Calculated properties

Calculations on a vacancy on the chlorine sublattice in RaMgCl4 in I4_1/a with the study of a defect in DD-RSH-CAM (with r2SCAN+rVV10's lattice and size correction) yield an anion vacancy's donor level below the conduction-band bottom, by DD-RSH-CAM of 1.85 eV, a defect's acceptor level by DD-RSH-CAM, above the valence-band top of 6.80 eV and a defect's deepest level by DD-RSH-CAM, from the nearer band edge of 1.85 eV.

Calculations on a vacancy on the nitrogen sublattice in BaCN2 in Pa-3 with the study of a defect in DD-RSH-CAM (with r2SCAN+rVV10's lattice and size correction) yield an anion vacancy's donor level below the conduction-band bottom, by DD-RSH-CAM of 1.91 eV, a defect's acceptor level by DD-RSH-CAM, above the valence-band top of 5.13 eV and a defect's deepest level by DD-RSH-CAM, from the nearer band edge of 1.91 eV.

With the study of a defect in DD-RSH-CAM (with r2SCAN's lattice and size correction), we obtain for a vacancy on the oxygen sublattice in orthorhombic perovskite NaTaO3 in Pnma an anion vacancy's donor level below the conduction-band bottom, by DD-RSH-CAM of 0.11 eV and a defect's deepest level by DD-RSH-CAM, from the nearer band edge of 0.55 eV.